## SbP [C2/m], at 0.5 GPa
DFT-PBEsol results
density of states within about 0.2 eV of the Fermi level: 0.235 states/eV per atom
mean Fermi velocity: 9.494 10⁵ m/s

## NaSr2Fe2N3 [C2/c], -4.5% uniaxial strain along [100], other dimensions held
DFT-HSE06 results
computed smallest direct gap: 1.750 eV
largest spin moment on one atom: 3.003 μB

## LaLuAl$_{2}$O$_{6}$ [P4/mmm]
TPSS results
volume: 10 Å³ per atom

## PbTi$_{2}$SnO$_{6}$ [Amm2]
SevenNet-l3i5 (machine-learned potential) results
lowest optical phonon at the zone centre (negative if imaginary): 46.64 cm⁻¹

## NbWMo$_{2}$ [Fm$\bar{3}$m]
optB86b-vdW results
volume: 16 Å³ per atom

## Cu$_{3}$IrAl$_{8}$ [Pm$\bar{3}$m]
PET-OMat-S (machine-learned potential) results
shear modulus (Hill average): 35.73 GPa
Young's modulus (Hill average): 96.01 GPa
elastic constant C11: 143.3 GPa
elastic constant C12: 81.60 GPa
elastic constant C44: 39.44 GPa
Poisson's ratio (Hill average): 0.343

## Mg$_{4}$CuO$_{5}$ [Immm]
PBEsol+DMFT results
computed band gap: 4.0 eV

## Pt$_{3}$Ge [I4/mcm], at 6 GPa
DFT-PBEsol results
volume: 15 Å³ per atom

## Be$_{2}$Sn$_{2}$P$_{3}$Bi [C2]
DFT-r2SCAN results
mean distance from the Bi site to its 2 nearest neighbours: 2.505 Å

## Y$_{4}$PtGa$_{3}$ [Imm2], at 2 GPa
DFT-HSE06 results
volume: 23 Å³ per atom

## 2H delafossite CuCrO$_{2}$, spins 90° spiral
DFT-HSE06 results
magnetic moment: 0.0 μB per atom

## K$_{2}$CdGeTe$_{4}$ [I$\bar{4}$2m]
MACE-MPA-0 (machine-learned potential) results
elastic constant C44: 3.61 GPa
Poisson's ratio (Hill average): 0.315
longitudinal speed of sound in a polycrystal: 2.281 km/s
transverse speed of sound in a polycrystal: 1.185 km/s
elastic Debye temperature: 119.8 K